DFT results

## methylated amorphous SiO₂ with 2.8 Si-CH₃/nm² and 1.4 OH/nm² (model of SiOCH), inhibitor layer of butylamine (bound by BuNH2 + OH* → C4H10N* + H2O), 1.45 nm² cell
optB88-vdW//r2SCAN+rVV10 results
remark: r2SCAN+rVV10 missed its lab check on layers' densities and losses; another form might fill its gaps; one patch of a glass that a learned potential made; the slab may have a lower form; this layer may not form
saturation uptake per unit area, until sites run out or further molecules gain over 0.6 eV less than the first: 0.7 molecules per nm²